HSE06 hybrid DFT run on monoclinic zirconium oxide, defect pair of a Hf-on-Zr substitution and a La-on-Zr substitution (HfZr–LaZr), charge 0, spin 1/2, about C1 symmetry, nucleus: Hf with 7 O at 2.02 to 2.50 Å, part of the defect, 2.04 Å from the atom with the most spin (remark: a lower, rearranged state exists) finished: Voronoi spin population of the atom = -0.015 electrons, local s-channel spin population (PAW-sphere projection) = -0.001 electrons, net p-electron spin within the atom's projector augmented-wave sphere = -0.001 electrons, d contribution to the site's PAW-sphere spin magnetisation = -0.014 electrons
HSE06 hybrid DFT run on 4H-carborundum, defect pair of antisite Si on the C sublattice and a vanadium-on-Si substitution, 4H polytype, charge +2, spin 1/2, on the hexagonal site of C and the hexagonal site of Si, about Cs symmetry, nucleus: Si with 4 C at 1.82 to 1.95 Å and 1 V at 2.42 Å, 2.42 Å from the atom with the most spin, mean of 2 alike finished: Voronoi spin population of the atom = 0.009 electrons, net p-electron spin within the atom's projector augmented-wave sphere = 0.002 electrons, d contribution to the site's PAW-sphere spin magnetisation = 0.002 electrons
DD-PBE0 on HSE06 geometries run on elemental silicon, defect pair of Au at a substitutional site and Bi at a substitutional site (AuSi–BiSi), charge -1, spin 1/2, about C1 symmetry, nucleus: Au with 3 Si at 2.35 to 2.38 Å and 1 Bi at 2.78 Å, part of the defect, 2.38 Å from the atom with the most spin finished: Voronoi spin population of the atom = 0.170 electrons
PBEsol on HSE06 geometries run on beta-Si3N4 [P63/m], Al on Si's site next to Hf on Si's site, charge 0, spin 1/2, about Cs symmetry, nucleus: Si with 4 N at 1.69 to 1.77 Å, 3.39 Å from the atom with the most spin, mean of 2 alike finished: Voronoi spin population of the atom = 0.002 electrons
DD-PBE0 on HSE06 geometries run on germanium, Hg at a substitutional site (HgGe), at the measured lattice, charge 0, spin 1, about C3v symmetry, nucleus: Ge with 4 Ge at 2.45 Å, 6.19 Å from the atom with the most spin, mean of 6 alike (remark: the ground state is unsure; probably depends on the cell's size; sensitive to the k-mesh) finished: Voronoi spin population of the atom = 0.032 electrons
r2SCAN on HSE06 geometries run on baddeleyite-type hafnium dioxide, defect pair of a Mg-on-Hf substitution and a Si-on-Hf substitution (MgHf–SiHf), charge -1, spin 1/2, about C1 symmetry, nucleus: Hf with 7 O at 2.03 to 2.33 Å, 3.51 Å from the atom with the most spin (remark: this charge is never the stable one) finished: Voronoi spin population of the atom = -0.001 electrons
DD-PBE0 on HSE06 geometries run on gallium(III) phosphide, defect pair of a Cd-on-Ga substitution and a Zn-on-Ga substitution (CdGa–ZnGa), charge -1, spin 1/2, about Cs symmetry, nucleus: P with 3 Ga at 2.34 to 2.36 Å and 1 Zn at 2.39 Å, 3.69 Å from the atom with the most spin finished: Voronoi spin population of the atom = 0.108 electrons
r2SCAN on HSE06 geometries run on gallium(III) nitride, defect pair of a Be-on-Ga substitution and a Mg-on-Ga substitution (BeGa–MgGa), charge -1, spin 1/2, about C1 symmetry, nucleus: N with 1 Be at 1.83 Å and 3 Ga at 1.94 to 1.96 Å, 2.79 Å from the atom with the most spin finished: Voronoi spin population of the atom = 0.117 electrons
r2SCAN on HSE06 geometries run on A-type lanthanum(III) oxide, Cu-on-La substitution (CuLa), charge +2, spin 1, about C1 symmetry, nucleus: La with 7 O at 2.29 to 2.69 Å, 2.67 Å from the atom with the most spin (remark: a lower, rearranged state exists) finished: Voronoi spin population of the atom = 0.013 electrons
DD-PBE0 on HSE06 geometries run on zinc-blende Si0.5Ge0.5, Cd-on-Si substitution (CdSi), an ordered alloy, charge -1, spin 1/2, about Cs symmetry, nucleus: Ge with 3 Si at 2.36 to 2.39 Å and 1 Cd at 2.52 Å, 4.14 Å from the atom with the most spin, mean of 2 alike (remark: sensitive to the k-mesh) finished: Voronoi spin population of the atom = 0.034 electrons
DD-PBE0 on HSE06 geometries run on tetragonal SrTiO3 [I4/mcm], Mn on Ti's site, charge -2, spin 5/2, about Ci symmetry, nucleus: Ti with 6 O at 1.81 to 2.03 Å, 3.88 Å from the atom with the most spin, mean of 4 alike (remark: some of the distortion may be the host's own) finished: Voronoi spin population of the atom = 0.036 electrons
r2SCAN on HSE06 geometries run on cubic diamond (carbon), Li at a substitutional site (LiC), charge +1, spin 1, about C3v symmetry, nucleus: C with 4 C at 1.47 to 1.55 Å, 1.47 Å from the atom with the most spin, mean of 6 alike (remark: may be spin-contaminated) finished: Voronoi spin population of the atom = 0.004 electrons
r2SCAN on HSE06 geometries run on ordered Hf0.5Zr0.5O2 [Pc], Pt-on-Hf substitution (PtHf), polar orthorhombic phase, Hf and Zr in alternate (001) planes, charge -3, spin 1/2, about C1 symmetry, nucleus: Pt with 3 O at 2.00 to 2.26 Å, 1 Zr at 2.77 Å and 1 Hf at 2.94 Å, part of the defect and with the most spin (remark: this charge is never the stable one) finished: Voronoi spin population of the atom = 0.640 electrons
DD-PBE0 on HSE06 geometries run on zinc-blende GaAs [F-43m], Au on Ga's site, charge 0, spin 1, about C3v symmetry, nucleus: As with 4 Ga at 2.45 to 2.47 Å, 6.19 Å from the atom with the most spin, mean of 6 alike (remark: the ground state is unsure; sensitive to the k-mesh) finished: Voronoi spin population of the atom = 0.042 electrons
r2SCAN on HSE06 geometries run on rutile stannic oxide, defect pair of a N-on-O substitution and a N-on-O substitution (NO–NO), charge 0, spin 1, about C2h symmetry, nucleus: Sn with 5 O at 2.04 to 2.08 Å and 1 N at 2.11 Å, 2.11 Å from the atom with the most spin, mean of 4 alike finished: Voronoi spin population of the atom = -0.007 electrons
PBEsol on HSE06 geometries run on sapphire (aluminium oxide), defect pair of a Hf-on-Al substitution and a Mg-on-Al substitution (HfAl–MgAl), charge +1, spin 1/2, about C1 symmetry, nucleus: Hf with 6 O at 1.97 to 2.14 Å, part of the defect, 4.34 Å from the atom with the most spin finished: Voronoi spin population of the atom = 0.000 electrons
r2SCAN on HSE06 geometries run on α-quartz silicon dioxide, K interstitial (K_i), charge 0, spin 1/2, about C1 symmetry, nucleus: Si with 4 O at 1.68 to 1.75 Å, with the most spin (remark: this charge is never the stable one) finished: Voronoi spin population of the atom = 0.569 electrons
r2SCAN on HSE06 geometries run on indium(III) phosphide, antisite In on the P sublattice (InP), charge +3, spin 1/2, about Cs symmetry, nucleus: In with 4 P at 2.54 to 2.57 Å, 6.52 Å from the atom with the most spin, mean of 2 alike (remark: this charge is never the stable one) finished: Voronoi spin population of the atom = 0.008 electrons
r2SCAN on HSE06 geometries run on MgO [Fm-3m], vanadium (V, which isn't a vacancy) on Mg's site, charge 0, spin 3/2, about Oh symmetry, nucleus: V with 6 O at 2.14 Å, part of the defect and with the most spin finished: Voronoi spin population of the atom = 2.648 electrons
HSE06 hybrid DFT run on hafnon (hafnium orthosilicate), defect pair of a F-on-O substitution and the H interstitial (F_O–H_i), charge +1, spin 1/2, about C1 symmetry, nucleus: Si with 3 O at 1.60 to 1.61 Å and 1 F at 1.70 Å, 1.98 Å from the atom with the most spin (remark: this charge is never the stable one) finished: Voronoi spin population of the atom = 0.013 electrons, local s-channel spin population (PAW-sphere projection) = -0.002 electrons, net p-electron spin within the atom's projector augmented-wave sphere = 0.002 electrons, d contribution to the site's PAW-sphere spin magnetisation = 0.008 electrons